Computed values

Q: What does scalar-relativistic CCSD(T) give for the isolated neutral Lu–Lu diatomic system (zero of energy at infinitely separated atoms, lowest electronic state obtained) (remark: not checked against measurements)?
A: The interaction energy at a separation of 1.1 Å is 154.2 eV, the interaction energy at a separation of 1.2 Å is 97.49 eV, the interaction energy at a separation of 1.3 Å is 62.64 eV, the interaction energy at a separation of 1.4 Å is 40.81 eV, the interaction energy at a separation of 1.5 Å is 26.96 eV and the interaction energy at a separation of 1.6 Å is 18.06 eV.